Simulation summary

| Crystal | Symmetry | System | Theory | Electron band mass [m₀] |
|---|---|---|---|---|
| Ge3Si3N8 | Cc | (001) biaxial strain, ε = +1.5% | DFT (PBE) | 0.36 |